Calculated properties

La4CuNiO8 (space group Cmmm) was studied in DFT (r2SCAN) (remark: doubtful: it includes the strain energy of another functional's geometry), where its mixing energy relative to La2CuO4 and La2NiO4 in the I4/mmm structure equals 6.836 meV atom⁻¹.